When In2Ga2NSb3 in P3m1 is calculated with MS-B86bl, the mean density of states in a window of roughly ±0.2 eV centred on E_F is 0.272 states/eV per atom.